First-principles data

- Ge solute atom at the Σ3 (112) symmetric tilt grain boundary about [1-10] in fcc Cu, Cu substitutional site, 1.1 Å off the boundary plane, 1 solute/0.63 nm²: r2SCAN (remark: this method missed its lab check) segregation energy relative to a substitutional site in bulk Cu (negative = favorable segregation) -0.11 eV